Simulation summary

According to DFT-PBEsol, a (110)-oriented slab of ScHfZn2 (about 9 Å thick, with yttrium in place of the outermost hafnium) has a mean distance to the nearest neighbour of 2.804 Å, a height between the outermost atoms of 7.626 Å and a distance from a replaced site to the nearest atom of the rest of the film of 2.969 Å.
According to DFT-r2SCAN, the (010) face of NbV2W3Mo6 (Cmmm, orthorhombic) (4.7 Å thick) has a mean distance to the nearest neighbour of 2.541 Å, a distance between the film's outermost nuclei of 3.057 Å and a shortest distance between two atoms of 2.475 Å.
According to DFT-r2SCAN, the (010) face of PdAgS4 (P2/c, monoclinic) (11.6 Å thick) has a mean distance to the nearest neighbour of 2.170 Å, a distance between the film's outermost nuclei of 10.80 Å and a shortest distance between two atoms of 2.047 Å.
According to DFT-r2SCAN, the (11-20) face of NaInSe2 (R-3m, rhombohedral) (4.0 Å thick) has a mean distance to the nearest neighbour of 2.676 Å, a distance between the film's outermost nuclei of 2.465 Å and a shortest distance between two atoms of 2.601 Å.
According to DFT-r2SCAN, the (110) face of C49-titanium disilicide (6.8 Å thick) has a mean distance to the nearest neighbour of 2.454 Å, a distance between the film's outermost nuclei of 5.705 Å and a shortest distance between two atoms of 2.374 Å.
At the DFT-r2SCAN level, the (100) surface of CaNi2O5 (Pmmn) (3.6 Å film) shows a mean distance to the nearest neighbour of 1.742 Å, a distance between the film's outermost nuclei of 2.516 Å and a shortest distance between two atoms of 1.450 Å.
At the DFT-HSE06 level, the (11-20) face of ZnHfN2 (P3m1, trigonal) (6.5 Å thick) shows a mean distance to the nearest neighbour of 1.942 Å, a distance between the film's outermost nuclei of 5.181 Å and a shortest distance between two atoms of 1.846 Å.
According to DFT-HSE06, the (010) surface of Al2NP (Cm) (8.7 Å film) has a mean distance to the nearest neighbour of 1.973 Å, a distance between the film's outermost nuclei of 7.783 Å and a shortest distance between two atoms of 1.789 Å.